Q: What does MEAM (force field) give for CrCo7 (P-6m2)?
A: The bulk modulus is 201 GPa.